First-principles data

[PBEsol ΔSCF on r2SCAN+rVV10 geometries] clean Si(100)-p(2×2) surface with asymmetric dimers, surface Si atom (bonded to 3 Si, and to C of the adsorbate; 0.2 Å below the adsorbate-free surface's top heavy atom) beside reacted AlMe3 (split into C2H6Al (on Si) and CH3 (on Si)), coverage 0.85 per nm² (remark: its lab check passed, but had no case like this; other products may be lower): core-level Si 2p3/2 binding energy (from the vacuum level of the adsorbate-free surface, calibrated to one measured line) = 104.53 eV, core-level Si 2p3/2 binding-energy shift (relative to the substrate's own line) = 0.19 eV